DFT results

With r2SCAN meta-GGA, we obtain for H interstitial in amorphous In-Hf-O (In:Hf = 5:1) (-1 charge, hydroxyl H on an O linked to In at 2.15, 2.27 Å, next O at 2.26 Å from H) (remark: a learned potential made the glass; this method's wavenumbers just missed their lab check) an O-H stretching mode frequency (harmonic) of 3730 cm-1, an O–H bond length of 0.966 Å and a H Bader charge of 0.56 e.